First-principles data

cubic CuI(110)/ScAlO$_3$(100) junction, lattice match 2
functional: r2SCAN+rVV10 with HSE06 band edges
valence-band offset (CuI minus ScAlO$_3$): 3.14 eV
conduction-band offset (CuI minus ScAlO$_3$): -0.836 eV

Ga$_4$GeO$_8$(001)/TiO$_2$(100) (P4$_2$/mnm) junction
functional: r2SCAN+rVV10 with HSE06 band edges
valence-band offset (Ga$_4$GeO$_8$ minus TiO$_2$): -0.566 eV
conduction-band offset (Ga$_4$GeO$_8$ minus TiO$_2$): 0.307 eV

LaLuO$_3$(100)/MgGeP$_2$(001) junction
functional: r2SCAN+rVV10 with HSE06 band edges
valence-band offset (LaLuO$_3$ minus MgGeP$_2$): -2.40 eV
conduction-band offset (LaLuO$_3$ minus MgGeP$_2$): 2.07 eV

PbI$_2$(0001) [4H polytype]/Si$_3$Ge(110) [diamond structure (100)] junction
functional: r2SCAN+rVV10 with HSE06 band edges
valence-band offset (PbI$_2$ minus Si$_3$Ge): -1.59 eV
conduction-band offset (PbI$_2$ minus Si$_3$Ge): -0.221 eV

P-3m1 CaMg2Sb2(0001) on R-3m GeSb2Te4(0001)
functional: r2SCAN+rVV10 with HSE06 band edges
valence-band offset (CaMg$_2$Sb$_2$ minus GeSb$_2$Te$_4$): 0.212 eV
conduction-band offset (CaMg$_2$Sb$_2$ minus GeSb$_2$Te$_4$): 1.16 eV

ZnTiO$_3$(0001)/rhombohedral MoS$_2$(0001) junction
functional: r2SCAN+rVV10 with HSE06 band edges
valence-band offset (ZnTiO$_3$ minus MoS$_2$): -0.568 eV
conduction-band offset (ZnTiO$_3$ minus MoS$_2$): 2.78 eV

Sr$_2$Si(001)/ZnO(11$\bar{2}$0) junction, lattice match 2
functional: r2SCAN+rVV10 with HSE06 band edges
valence-band offset (Sr$_2$Si minus ZnO): 2.51 eV
conduction-band offset (Sr$_2$Si minus ZnO): 0.778 eV

BeS(110)/Ba$_2$OTe(001) junction
functional: r2SCAN+rVV10 with HSE06 band edges
valence-band offset (BeS minus Ba$_2$OTe): -1.33 eV
conduction-band offset (BeS minus Ba$_2$OTe): 0.336 eV

trigonal La$_2$O$_3$(01$\bar{1}$1)/MgTe(10$\bar{1}$0) junction
functional: r2SCAN+rVV10 with HSE06 band edges
valence-band offset (La$_2$O$_3$ minus MgTe): -1.39 eV
conduction-band offset (La$_2$O$_3$ minus MgTe): 0.770 eV

Cu$_3$VS$_4$(110)/trigonal SiO$_2$(10$\bar{1}$0) junction
functional: r2SCAN+rVV10 with HSE06 band edges
valence-band offset (Cu$_3$VS$_4$ minus SiO$_2$): 2.94 eV
conduction-band offset (Cu$_3$VS$_4$ minus SiO$_2$): -2.93 eV

InI(010)/Si(111) junction, lattice match 3
functional: r2SCAN+rVV10 with HSE06 band edges
valence-band offset (InI minus Si): -0.254 eV
conduction-band offset (InI minus Si): 0.0464 eV

SrO(100)/CuInSe$_2$(103) junction
functional: r2SCAN+rVV10 with HSE06 band edges
valence-band offset (SrO minus CuInSe$_2$): -0.962 eV
conduction-band offset (SrO minus CuInSe$_2$): 3.07 eV

Pnma YCuS2(100) on Fm-3m RbF(100)
functional: r2SCAN+rVV10 with HSE06 band edges
valence-band offset (YCuS$_2$ minus RbF): 4.12 eV
conduction-band offset (YCuS$_2$ minus RbF): -0.971 eV

TiP$_2$S$_6$(110)/SnO$_2$(110) junction
functional: r2SCAN+rVV10 with HSE06 band edges
valence-band offset (TiP$_2$S$_6$ minus SnO$_2$): 1.59 eV
conduction-band offset (TiP$_2$S$_6$ minus SnO$_2$): 1.06 eV

P4/nmm SrHCl(001) on Fd-3m Ge(110), fit 3
functional: r2SCAN+rVV10 with HSE06 band edges
valence-band offset (SrHCl minus Ge): -2.24 eV
conduction-band offset (SrHCl minus Ge): 2.13 eV

F-43m InSb(110) on Fm-3m PrN(100)
functional: r2SCAN+rVV10 with HSE06 band edges
remark: 4f levels left out
valence-band offset (InSb minus PrN): 0.546 eV
conduction-band offset (InSb minus PrN): 0.217 eV

K$_3$P(10$\bar{1}$0)/ZnO(11$\bar{2}$0) junction
functional: r2SCAN+rVV10 with HSE06 band edges
valence-band offset (K$_3$P minus ZnO): 2.26 eV
conduction-band offset (K$_3$P minus ZnO): 0.609 eV

ScBO$_3$(10$\bar{1}$1)/InGaZnO$_4$(11$\bar{2}$0) junction
functional: r2SCAN+rVV10 with HSE06 band edges
valence-band offset (ScBO$_3$ minus InGaZnO$_4$): -0.131 eV
conduction-band offset (ScBO$_3$ minus InGaZnO$_4$): 3.20 eV

P-3m1 ZrS2(0001) on I4/mmm K2HgO2(001)
functional: r2SCAN+rVV10 with HSE06 band edges
valence-band offset (ZrS$_2$ minus K$_2$HgO$_2$): -0.890 eV
conduction-band offset (ZrS$_2$ minus K$_2$HgO$_2$): -2.51 eV

Pb$_2$OClF(001)/BaMg$_2$P$_2$(10$\bar{1}$1) junction
functional: r2SCAN+rVV10 with HSE06 band edges
valence-band offset (Pb$_2$OClF minus BaMg$_2$P$_2$): -2.54 eV
conduction-band offset (Pb$_2$OClF minus BaMg$_2$P$_2$): -0.956 eV

P4/nmm ThOS(001) on F-43m GaP(100)
functional: r2SCAN+rVV10 with HSE06 band edges
valence-band offset (ThOS minus GaP): -1.53 eV
conduction-band offset (ThOS minus GaP): -1.89 eV

Lu$_2$O$_3$(110)/InGaP$_2$(112) [zincblende (110)] junction
functional: r2SCAN+rVV10 with HSE06 band edges
valence-band offset (Lu$_2$O$_3$ minus InGaP$_2$): -2.16 eV
conduction-band offset (Lu$_2$O$_3$ minus InGaP$_2$): 1.78 eV

Sb$_2$Te$_3$(0001)/SrZn$_2$As$_2$(0001) junction
functional: r2SCAN+rVV10 with HSE06 band edges
valence-band offset (Sb$_2$Te$_3$ minus SrZn$_2$As$_2$): -0.576 eV
conduction-band offset (Sb$_2$Te$_3$ minus SrZn$_2$As$_2$): -1.45 eV

P63/mmc CuAlO2(10-10) on I41/a SrWO4(001)
functional: r2SCAN+rVV10 with HSE06 band edges
valence-band offset (CuAlO$_2$ minus SrWO$_4$): 2.14 eV
conduction-band offset (CuAlO$_2$ minus SrWO$_4$): -0.310 eV

Ba$_3$As$_2$O$_8$(01$\bar{1}$2)/SrTiO$_3$(110) junction
functional: r2SCAN+rVV10 with HSE06 band edges
valence-band offset (Ba$_3$As$_2$O$_8$ minus SrTiO$_3$): -0.548 eV
conduction-band offset (Ba$_3$As$_2$O$_8$ minus SrTiO$_3$): 2.39 eV

SrNiF$_6$(11$\bar{2}$0)/monoclinic Ga$_2$O$_3$(100) junction
functional: r2SCAN+rVV10 with HSE06 band edges
valence-band offset (SrNiF$_6$ minus Ga$_2$O$_3$): -2.34 eV
conduction-band offset (SrNiF$_6$ minus Ga$_2$O$_3$): -2.67 eV

P41212 TeO2(110) on I41/a SrZnF4(112)
functional: r2SCAN+rVV10 with HSE06 band edges
valence-band offset (TeO$_2$ minus SrZnF$_4$): 3.02 eV
conduction-band offset (TeO$_2$ minus SrZnF$_4$): -0.513 eV

Fm-3m TmN(100) on P42/mnm MgTa2O6(100)
functional: r2SCAN+rVV10 with HSE06 band edges
remark: 4f levels left out
valence-band offset (TmN minus MgTa$_2$O$_6$): 4.36 eV
conduction-band offset (TmN minus MgTa$_2$O$_6$): 0.851 eV

CaTe(100)/YInO$_3$(10$\bar{1}$0) junction
functional: r2SCAN+rVV10 with HSE06 band edges
valence-band offset (CaTe minus YInO$_3$): 3.17 eV
conduction-band offset (CaTe minus YInO$_3$): 1.62 eV

trigonal SiO$_2$(10$\bar{1}$0)/rhombohedral Al$_2$O$_3$(01$\bar{1}$2) junction
functional: r2SCAN+rVV10 with HSE06 band edges
valence-band offset (SiO$_2$ minus Al$_2$O$_3$): -0.281 eV
conduction-band offset (SiO$_2$ minus Al$_2$O$_3$): -0.613 eV

P4/nmm BaHfN2(001) on F-43m CdS(100)
functional: r2SCAN+rVV10 with HSE06 band edges
valence-band offset (BaHfN$_2$ minus CdS): 1.48 eV
conduction-band offset (BaHfN$_2$ minus CdS): 1.51 eV

Ba$_3$SiO$_5$(112)/InTaO$_4$(110) junction
functional: r2SCAN+rVV10 with HSE06 band edges
valence-band offset (Ba$_3$SiO$_5$ minus InTaO$_4$): 2.81 eV
conduction-band offset (Ba$_3$SiO$_5$ minus InTaO$_4$): 2.39 eV